At the MACE-MPA-0 (machine-learned potential) level, Ru2FeAl [Fm-3m] (remark: not the ground state) shows a ΔEf of -0.32 eV atom⁻¹.
According to optPBE-vdW, La₅Nb₂O₁₂ [C2/m] (remark: doubtful: it includes the strain energy of another functional's geometry) has a ΔEf of -3.52 eV atom⁻¹.
At the r2SCAN-L level, Mo2CoAg [Pmm2] (remark: doubtful: it includes the strain energy of another functional's geometry) shows a ΔEf of 0.46 eV atom⁻¹.
At the DFT-HSE06 level, Sn3MoSe2Te6 [P3m1] (remark: doubtful: it includes the strain energy of another functional's geometry) shows a ΔEf of -0.01 eV atom⁻¹.
At the DFT-r2SCAN level, HfMnCrO₆ [P312] shows a ΔEf of -2.65 eV atom⁻¹.
At the PET-OMat-S (machine-learned potential) level, GaAlBi2 [Pmm2] shows a ΔEf of 0.08 eV atom⁻¹.
According to DFT-r2SCAN, CsTl2TaSe4 [I-42m] has a ΔEf of -0.94 eV atom⁻¹.
According to DFT-r2SCAN, Hf₃Nb₃Ge₂Si [P6̄2m] has a ΔEf of -0.55 eV atom⁻¹.
According to DFT-HSE06, SrMgLiSi₂ [P4₂/mmc] (remark: doubtful: it includes the strain energy of another functional's geometry) has a ΔEf of -0.35 eV atom⁻¹.
At the PET-OMAD-S (machine-learned potential) level, Ru2P2SeS [P-1] (P-1 order with 36% unlike pairs) shows a ΔEf of -0.61 eV atom⁻¹.
At the r2SCAN+rVV10 level, Ti₄AlN₄ [I4/m] shows a ΔEf of -1.64 eV atom⁻¹.
According to DFT-HSE06, V₃Rh₂Pt [P4/mmm] has a ΔEf of -0.53 eV atom⁻¹.